Simulation summary

With r2SCAN meta-GGA, we obtain for Si₈C₈H₃ (P6₃) a net spin moment of 0.00 μ_B/atom.
With r2SCAN+rVV10, we obtain for Tl₄Ge₈S₃ (P3̄m1) a net spin moment of 0.00 μ_B/atom.
Calculations on WMo₃S₈ (Pmmn) with HSE06+D3 yield a net spin moment of 0.00 μ_B/atom.
Calculations on AgCuHgSiTe₄ (I4̄) with r2SCAN meta-GGA yield a net spin moment of 0.00 μ_B/atom.
Calculations on BeB₂CN₄ (P1) with rev-vdW-DF2 yield a net spin moment of 0.00 μ_B/atom.
With DFT (PBEsol), we obtain for RbCrN₂ (Fd3̄m) a net spin moment of 0.00 μ_B/atom.
Calculations on InGa3N4 (I-42m) with r2SCAN meta-GGA yield a net spin moment of 0.00 μ_B/atom.
Calculations on Be₂SiS₄ (I4̄2m) with r2SCAN+rVV10 yield a net spin moment of 0.00 μ_B/atom.
With r2SCAN meta-GGA, we obtain for MgCo₂B₂ (I4/mmm) a net spin moment of 0.00 μ_B/atom.
With HSE06 hybrid DFT, we obtain for Cs₄ZnSnBi₂Te₂ (P4̄m2) a net spin moment of 0.00 μ_B/atom.
With r2SCAN+rVV10, we obtain for Bi₂HfO₄S (P4/mmm) a net spin moment of 0.00 μ_B/atom.
Calculations on α-WB (I41/amd) with r2SCAN meta-GGA yield a net spin moment of 0.00 μ_B/atom.